Computed values

Crystal  Symmetry  System  Method  Remark  Result
pyrochlore-type indium pyrosilicate  -  -  SevenNet-0 (machine-learned potential)  -  G<sub>Hill</sub> 85.35 GPa; E<sub>Hill</sub> 228.1 GPa; elastic stiffness constant C<sub>11</sub> 386.7 GPa; elastic stiffness constant C<sub>12</sub> 155.4 GPa; elastic stiffness constant C<sub>44</sub> 69.53 GPa; Poisson's ratio (Voigt–Reuss–Hill average) 0.337
MnIrCoAl  F-43m  -  PBEsol  -  mean atomic volume 12.4 Å³ per atom
UAu<sub>2</sub>  P6/mmm, No. 191  (10-10) face, film 8.3 angstroms in thickness  r²SCAN  not the ground state  work function φ 4.65 eV
Ga<sub>5</sub>N<sub>2</sub>PAs<sub>2</sub>  Cm, No. 8  neutral N-site vacancy (V<sub>N</sub>) (site 1 of 2), 30 atoms/cell  r²SCAN  -  mean outward NN displacement Δr around the defect -0.087 Å; maximum change in position of a host atom 0.885 Å
Zn<sub>2</sub>GeSiN<sub>4</sub>  I-42m, No. 121  -  vdW-DF3-opt2  -  calculated largest spacing between adjacent energy levels near the Fermi level 1.777 eV; calculated HOMO-LUMO energy gap ΔE<sub>HL</sub> 1.777 eV
FeCo<sub>4</sub>Ni<sub>8</sub>  C2/m, No. 12  (100) face, film 7.8 angstroms in thickness  AM05  -  electronic density of states near the Fermi level (within about 0.2 eV) 1.364 states/eV per atom; spin polarization ratio near the Fermi energy -73.25 %; maximum spin magnetic moment on a single atom 2.627 μB
Ca3PbGe2O8  C2  -  SevenNet-0 (machine-learned potential)  -  bulk modulus 86 GPa
Ga6Al4AsN3P6  C2  -  r²SCAN  -  hole effective mass (harmonic mean over directions) 0.316 m_0; excess enthalpy over a mechanical mixture of I-4m2 Ga<sub>3</sub>Al<sub>2</sub>N<sub>2</sub>P<sub>3</sub> and I-4m2 Ga<sub>3</sub>Al<sub>2</sub>As<sub>2</sub>P<sub>3</sub> 5.327 meV atom⁻¹
SrSiV<sub>2</sub>O<sub>8</sub>  P-3, No. 147  -  GW (G₀W₀@HSE06)  -  calculated E<sub>gap</sub> 5.64 eV
MgPb2Se3  P-3m1  (10-10) surface, 10.8 Å film  HSE12  -  calculated E<sub>gap</sub> 1.36 eV
Co<sub>21</sub>Ni<sub>2</sub>Pt  Immm, No. 71  -  PBEsol  -  mean atomic volume 10.6 Å³ per atom
CoTi<sub>2</sub>Se<sub>4</sub>  -  (110)-oriented film, thickness of about 10 Å, with substitution of the outermost Se by S  optPBE-vdW  -  work function φ 4.94 eV
Ni<sub>6</sub>ZnCdO<sub>14</sub>  R3, No. 146  -  PBEsol  -  heat of formation -0.86 eV atom⁻¹
Bi<sub>2</sub>Ge<sub>3</sub>O<sub>9</sub>  P6<sub>3</sub>/m, No. 176  Fe substituting for Ge (Fe<sub>Ge</sub>), substituted fraction x = 1/6  HSE06  -  unit-cell edge length a 7.092 Å; unit-cell edge length c 9.930 Å; mean dopant–neighbour distance over the 4 closest atoms 1.775 Å; ΔV/V (per-atom volumes) 0.212 %
Sc3HfCu2  P4/mmm  (110) surface, 6.8 Å film  PET-OMat-S (machine-learned potential)  -  E<sub>surf</sub> 1.22 J m-2
NaTaBr<sub>6</sub>  C2/m, No. 12  atomically thin sheet, 1L  rVV10  -  heat of formation -1.26 eV atom⁻¹
fcc Fe  Fm-3m  -  PBEsol+DMFT  -  maximum long-time d-shell magnetic moment in the paramagnetic phase 1.650 μB; largest equal-time local magnetic moment of any d shell 2.355 μB
V4O2H7F  P1  -  PBEsol  -  mean atomic volume 9.4 Å³ per atom
ZrTi4Ir  C2/m  Ag substituting for Ti (13-fold site), 1 in 24  PBEsol  -  substitution energy 0.50 eV
Ti<sub>3</sub>Ru  P4/mmm, No. 123  (110) face, film 8.6 angstroms in thickness  HSE03  -  work function φ 4.11 eV
1T-niobium(IV) selenide  -  Zr substituting for Nb (Zr<sub>Nb</sub>), x_Zr = 11.1%  rVV10  -  electronic density of states near the Fermi level (within about 0.4 eV) 0.565 states/eV per atom
Ag2NiGaF8  Cmmm  (010) surface, 11.1 Å film  r2SCAN+rVV10  -  electronic density of states near the Fermi level (within about 0.2 eV) 0.290 states/eV per atom; spin polarization ratio near the Fermi energy 86.85 %; maximum spin magnetic moment on a single atom 1.552 μB
ZrSnS<sub>4</sub>  C2/m, No. 12  atomically thin sheet, 1L  PET-OMAD-S+D3(BJ) (machine-learned potential)  -  cleavage energy E<sub>cl</sub> 0.57 J m-2
Fe<sub>4</sub>Co<sub>3</sub>  R-3m, No. 166  -  MEAM (force field)  -  elastic stiffness constant C<sub>44</sub> 69.84 GPa; Poisson's ratio (Voigt–Reuss–Hill average) 0.326; isotropic aggregate V<sub>P</sub> 6.220 km s⁻¹; polycrystalline transverse sound velocity 3.160 km s⁻¹; Debye temperature (elastic) 465.4 K
KCrS2  R3m  neutral S vacancy (site 2 of 2), 28-atom cell  HSE06  doubtful  calculated largest spacing between adjacent energy levels near the Fermi level 0.892 eV
ZrTiMo<sub>2</sub>C<sub>4</sub>  C2/m, No. 12  (010) face, film 7.7 angstroms in thickness  HISS  -  calculated E<sub>gap</sub> 0.00 eV
epsilon-cobalt monosilicide  -  Nb substituting for Si (Nb<sub>Si</sub>), substituted fraction x = 1/16  r²SCAN  -  unit-cell edge length a 4.420 Å; mean dopant–neighbour distance over the 13 closest atoms 2.590 Å; ΔV/V (per-atom volumes) 2.535 %
BaAu8Cu4  C2/m  neutral Au vacancy (14-fold site), 26-atom cell  PBEsol  -  electronic density of states near the Fermi level (within about 0.4 eV) 0.269 states/eV per atom
Sb4Te2Se  C2/m  -  HSE06+D3(BJ)  -  calculated HOMO-LUMO energy gap ΔE<sub>HL</sub> 0.048 eV
NbMoS<sub>2</sub>Se<sub>2</sub>  P-1, No. 2  neutral Mo-on-Se antisite defect (Mo<sub>Se</sub>) (next to 2 Mo and 1 Nb), 24 atoms/cell  optB88-vdW  -  electronic density of states near the Fermi level (within about 0.4 eV) 0.430 states/eV per atom
HfPt<sub>2</sub>S<sub>3</sub>Se<sub>3</sub>  P3m1, No. 156  neutral S-site vacancy (V<sub>S</sub>) (site 1 of 3), 36 atoms/cell  HSE06+D3(BJ)  -  calculated largest spacing between adjacent energy levels near the Fermi level 0.319 eV; calculated HOMO-LUMO energy gap ΔE<sub>HL</sub> 0.319 eV
TiNbSi2As2  P4mm  Mo substituting for Ti, 1 in 4  HSE12s  -  electronic density of states near the Fermi level (within about 0.4 eV) 0.220 states/eV per atom